Calculated properties

Task: estimate the DFT-r2SCAN result for In3Sc2Y [P4/mmm].
Answer: elastic stiffness C11 73.2 GPa, elastic stiffness C12 68.9 GPa, elastic stiffness C13 62.5 GPa, elastic stiffness C33 76.4 GPa, elastic stiffness C44 58.7 GPa and elastic stiffness C66 53.6 GPa

Q: What does DFT-r2SCAN give for ZnPtYb [Pnma]?
A: The ε_1 at 633 nm is -6.7 and the ε″(633 nm) is 18.

Task: estimate the DFT-r2SCAN result for Rh2Sc6O [P2_1/c].
Answer: net magnetic moment μ 0.10 μB/atom

Task: estimate the DFT-r2SCAN result for SrAg2AuIn [Imm2].
Answer: absorption cross section per unit volume of a small sphere in water from 400 to 700 nm 33 μm²/μm³ and absorption cross section per unit volume of a small sphere in water from 700 to 1350 nm 3.9 μm²/μm³